crystal & case & theory & remark & result \\
\hline
PtSSe/SnS$_2$ van der Waals bilayer midway between AbC AbC and AbC BcA stacking, upper PtSSe layer with S facing SnS$_2$, Se facing vacuum and Pt in between & bottom-up stacking notation, uppercase anions, strained into a commensurate 1×1 cell & HSE06-D3(BJ) on r2SCAN+rVV10 geometries & not checked against measurements; sensitive to the layer spacing, which this method didn't relax & relative stacking energy (AbC AbC taken as zero) 38.79 meV per unit cell \\
ZrSSe monolayer (S-Zr-Se from the bottom) on ZrS$_2$, the upper layer displaced by 1/6 of the long diagonal of the cell relative to AbC CaB stacking & heterostructure strained to a common lattice, labels start at the bottom plane, capital letters mark anions, AbC AbC stacking sits at 1/3 & r2SCAN+rVV10 & not checked against measurements & relative stacking energy (AbC AbC taken as zero) 47.13 meV per unit cell; interlayer distance between facing atomic planes 3.328 Å; electrostatic potential offset between vacuum plateaus (top minus bottom) -49.8 mV \\
bilayer of BiTeI (I-Bi-Te from the bottom) on BiTeI (Te-Bi-I from the bottom) with its upper layer shifted 7/12 of the cell's long diagonal from AbC CaB stacking & sites lettered from the bottom, anions upper-case, AbC AbC at 1/3 & r2SCAN+rVV10 & not checked against measurements & relative stacking energy (AbC AbC taken as zero) 11.86 meV per unit cell; interlayer distance between facing atomic planes 3.450 Å \\
bilayer of PtSSe (S-Pt-Se from the bottom) in AbC BcA stacking & sites labeled bottom to top, uppercase for anions and lowercase for cations & DFT (LDA) & not checked against measurements & relative stacking energy (AbC AbC taken as zero) 100.31 meV per unit cell; interlayer distance between facing atomic planes 2.915 Å; electrostatic potential offset between vacuum plateaus (top minus bottom) 1142.7 mV; interlayer shear mode of rigid layers 12.2 cm^-1; interlayer breathing frequency ω$_{LB}$ in the rigid-layer model 29.9 cm^-1 \\
a bilayer of HfSSe (Se-Hf-S from the bottom) on SnS2 midway between AbC AbC and AbC BcA stacking & sites lettered from the bottom, anions in capitals, strained to a common lattice & rev-vdW-DF2 & not checked against measurements; sensitive to the choice of valence shells & relative stacking energy (AbC AbC taken as zero) 24.98 meV per unit cell; interlayer distance between facing atomic planes 3.130 Å \\
bilayer of BiTeCl (Te-Bi-Cl from the bottom) in AbC CaB stacking & sites labeled bottom to top, uppercase for anions and lowercase for cations & optB86b-vdW & not checked against measurements; sensitive to the choice of valence shells & relative stacking energy (AbC AbC taken as zero) 93.55 meV per unit cell; interlayer distance between facing atomic planes 3.787 Å \\
PtSSe monolayer (Se-Pt-S from the bottom) on PtS$_2$, the upper layer displaced by 5/6 of the long diagonal of the cell relative to AbC CaB stacking & heterostructure strained to a common lattice, labels start at the bottom plane, capital letters mark anions, AbC AbC stacking sits at 1/3 & r2SCAN+rVV10 & not checked against measurements & relative stacking energy (AbC AbC taken as zero) 58.71 meV per unit cell; interlayer distance between facing atomic planes 3.489 Å; electrostatic potential offset between vacuum plateaus (top minus bottom) -633.6 mV \\
PtSSe (Se-Pt-S from the top) on HfS$_2$ in the AbC BcA stacking & bottom-up stacking notation, uppercase anions, strained into a commensurate 1×1 cell & optB86b-vdW & not checked against measurements; sensitive to the choice of valence shells & relative stacking energy (AbC AbC taken as zero) 27.79 meV per unit cell; interlayer distance between facing atomic planes 3.011 Å \\